{"formula": "Cl⁻ production by DEA to gas-phase CoCl2(OH2) with CoCl(OH2) as the neutral fragment", "xc": "PBE0-D3(BJ)//ωB97X-D3(BJ)", "remark": "not checked against measurements", "thermochemical threshold energy at 0 K [eV]": 0.32}
{"formula": "Au2Al", "sg": "Pnma, no. 62", "case": "r2SCAN-optimized geometry with lattice parameters b < a < c", "xc": "r2SCAN meta-GGA", "mean Fermi velocity [×10⁵ m/s]": 11.0}
{"formula": "amorphous In2O3", "case": "In atom (bonded to 5 O at 2.05 to 2.21 Å), sample 1, generated by quenching, no defect introduced", "xc": "HSE06 on r2SCAN geometries", "remark": "such values missed their lab check, which had only other elements; a learned potential made the glass; the sign means little, as η is near 1", "quadrupole coupling C_Q of ¹¹⁵In [MHz]": 166}
{"formula": "gas-phase conversion of BCl3 to BCl2OOH via protonolysis by H2O2 with release of HCl", "xc": "transition-state theory with Eckart tunneling on ωB97M-V//ωB97X-D3(BJ)", "remark": "this method missed its lab check on rates", "log10 of the rate constant in cm³ molecule⁻¹ s⁻¹ (100 °C, high-pressure limit)": -20.7, "log10 of the rate constant in cm³ molecule⁻¹ s⁻¹ (200 °C, high-pressure limit)": -19.3, "log10 of the rate constant in cm³ molecule⁻¹ s⁻¹ (300 °C, high-pressure limit)": -18.3, "log10 of the rate constant in cm³ molecule⁻¹ s⁻¹ (400 °C, high-pressure limit)": -17.6}
{"formula": "phosphosilicate glass with one P to eight Si (modelled as Si32P4O74)", "case": "reaction Si-O + NH3 → Si-NH2 + H-O of one molecule with one Si-O bond, at one 1.6 Å bond picked as typical, with the attacked Si bonded to 4 O, and the leaving O to 2 Si at an angle of 161° to the bond", "xc": "rev-vdW-DF2 on r2SCAN+rVV10 geometries", "remark": "not checked against measurements; the glass is a bond-switching model", "energy of the molecule beside the bond before it reacts (relative to the free gas and the empty glass) [eV]": -0.37}
{"formula": "zircon-type HfSiO4", "case": "Hf-site Cu, ground-state structure at each charge state q", "xc": "HSE06 hybrid DFT", "remark": "not checked against measurements", "relaxation volume (charge -2, Fermi level at the valence band top) [Å³]": 1.0, "relaxation volume (charge -2, Fermi level at the conduction band bottom) [Å³]": -6.9}
{"formula": "low-density amorphous InGaZnO4 (4.75 g/cm³)", "case": "O atom (bonded to 2 In and 2 Zn at 1.96 to 2.24 Å), sample 7, generated by quenching, no defect introduced", "xc": "r2SCAN with semicore states", "remark": "such values missed their lab check; a learned potential made the glass", "quadrupole coupling C_Q of ¹⁷O [MHz]": 1.90}
{"formula": "CF3COOH adsorbate on the (101) surface of α-cristobalite SiO2 bearing 2.4 Me3SiO– and 2.4 OH groups per nm²", "case": "coverage 0.61 per nm², reacted: C3H4O2F3 (with CH3 from the surface, on Si)", "xc": "r2SCAN+rVV10", "remark": "not checked against measurements; one of several forms of this termination; other products may be lower", "reactive adsorption energy from the gas (negative if exothermic) [eV]": -1.72}
{"formula": "a-Al2O3 surface covered with fluorine at 7.2 atoms/nm²", "case": "reaction F* + aniline → NHPh* + HF, surface cell area 1.11 nm², p = 10 Pa", "xc": "transition-state theory on r2SCAN+rVV10", "remark": "this method missed its lab check on sticking probabilities; includes a rearrangement of the surface; one patch of a glass that a learned potential made; the slab has a lower form", "log10 of the net rate per site in s⁻¹, ignoring competing reactions (150 °C)": -14.2, "log10 of the net rate per site in s⁻¹, ignoring competing reactions (250 °C)": -8.5, "log10 of the net rate per site in s⁻¹, ignoring competing reactions (350 °C)": -4.8, "log10 of the net rate per site in s⁻¹, ignoring competing reactions (450 °C)": -3.2}
{"formula": "gas-phase reaction Mo(NtBu)2(OtBu)2 → Mo(NtBu)2(OH)(OtBu) + Me2C=CH2", "xc": "ωB97M-V", "magnitude of the transition state's imaginary frequency [cm-1]": 1003, "C-H distance in the transition state (breaking bond) [Å]": 1.205, "O-C distance in the transition state (breaking bond) [Å]": 2.472, "O-H distance in the transition state (forming bond) [Å]": 1.544}
{"formula": "amorphous Ga2O3", "case": "O atom (neighbours Ga at 1.84 Å (which has 4 O), Ga at 1.92 Å (5 O), Ga at 1.93 Å (3 O); 2.7 Å from the defect) at an O vacancy (charge +1; the missing O was bonded to 3 Ga; nearest metals Ga at 1.9 Å, Ga at 2.3 Å, Ga at 2.5 Å, Ga at 2.7 Å and Ga at 2.9 Å)", "xc": "r2SCAN meta-GGA", "remark": "not checked against measurements; a learned potential made the glass; the structure isn't a minimum in HSE06; this form is never the stable one in HSE06", "isotropic ¹⁷O hyperfine coupling [MHz]": -127, "principal ¹⁷O hyperfine value (smallest in size) [MHz]": -117, "principal ¹⁷O hyperfine value (middle in size) [MHz]": -117, "principal ¹⁷O hyperfine value (largest in size) [MHz]": -148}
{"formula": "neutral Ni atom interacting with a neutral Ba atom in vacuum", "case": "lowest electronic state found, relative to the separated-atom limit", "xc": "scalar-relativistic r2SCAN", "remark": "not checked against measurements", "interaction energy (0.7 Å apart) [eV]": 707.1, "interaction energy (0.8 Å apart) [eV]": 418.5, "interaction energy (0.9 Å apart) [eV]": 246.9, "interaction energy (1 Å apart) [eV]": 147.0, "interaction energy (1.1 Å apart) [eV]": 88.77, "interaction energy (1.2 Å apart) [eV]": 54.10}
{"formula": "Ir(111) with a quarter monolayer of O adsorbed at fcc hollows in a (2×2) pattern", "case": "intact adsorbed SiHMe3, at a coverage of 0.98/nm²", "xc": "r2SCAN on r2SCAN+rVV10 geometries", "remark": "at best metastable, as a reacted form is lower", "work function with the adsorbate [eV]": 4.57}
{"formula": "gas-phase dissociation B(NMe2)2⁻ → B(NMe2) + NMe2⁻", "xc": "ωB97M-V//ωB97X-D3(BJ)", "remark": "not checked against measurements; the ion is at best metastable", "dissociation energy at 0 K [eV]": 2.68}
{"formula": "Hf-O hydrolysis step in acidic wet etching of HfO2 (modeled by the Hf(OH)3-OHf(OH)3 cluster) with aqueous H3O⁺", "case": "1 further explicit water, etchant at 1 mol/L, hydrolysis", "xc": "ωB97M-V/C-PCM//B3LYP-D4", "remark": "this method missed its lab check; the change with temperature is unreliable; the metal has fewer neighbors than in many solids, so may react far more easily than its film; the metal may hold too few waters; with so few waters the separated reactants lie too high, so the etchant seems too reactive; ωB97M-V's barriers on metals are below measured ones; forms with a further bridge, which can be much lower, were left out", "log10 of the Eyring rate per bond in s⁻¹ (80 °C, 1 mol/L of etchant)": 0.7, "log10 of the Eyring rate per bond in s⁻¹ (160 °C, 1 mol/L of etchant)": 2.8}
{"formula": "free-standing wurtzite (P6_3mc) ZnO(0001) slab with 6 cation layers", "case": "2×2 lateral supercell (A = 36 Å²), F⁻ anions added on the positive polar face and H⁺ cations on the negative one, 2 per face", "xc": "r2SCAN+rVV10", "remark": "not checked against measurements", "change from the bulk in the spacing between cation layers 1 and 2 (counted from the polarization's positive face) [%]": 0.1, "change from the bulk in the spacing between cation layers 2 and 3 (counted from the polarization's positive face) [%]": 0.2, "change from the bulk in the spacing between cation layers 3 and 4 (counted from the polarization's positive face) [%]": 0.3, "change from the bulk in the spacing between cation layers 4 and 5 (counted from the polarization's positive face) [%]": 0.3, "change from the bulk in the spacing between cation layers 5 and 6 (counted from the polarization's positive face) [%]": 0.5}